Simulation summary

Compound	Symmetry	System	Functional	Enthalpy of formation [eV atom⁻¹]
LiCaBO3	P-6c2	-	r2SCAN	-2.8
La8I4Br3	#187	-	r2SCAN	-1.2
Ge(SeO3)2	#205	-	r2SCAN	-1.1
Sc3Mg	#194	-	PBE	0.0
NaLi2Mg2F7	#139	-	r2SCAN	-3.4
Sr3ZnRhO6	R-3c	-	r2SCAN	-2.3
FeBrCl	#82	-	r²SCAN+U	-1.0
SrYPb	#139	spin polarization neglected	r2SCAN	-0.7
ZnMnF4	P21/c	-	r²SCAN+U	-2.8
CdFeF5	C2/c	-	r²SCAN+U	-2.5
Ac2PtO2	#164	-	HSE06	-2.6
NaEu2ReH6	#225	-	r2SCAN	-0.5